Calculated properties

## ordered Mg₀.₅Hg₀.₅F₂ (#65), -0.8% biaxial strain in the (100) plane
PBE results
calculated minimum direct band gap: 2.363 eV

## BaIP (#9), +2.4% biaxial strain in the (100) plane
HSE06@PBE results
calculated minimum direct band gap: 0.970 eV

## O₆Sc₂SrZr (#155)
PBE results
calculated minimum direct band gap: 3.150 eV

## AlB3N4 (Imm2)
HSE06@PBE results
calculated minimum direct band gap: 4.593 eV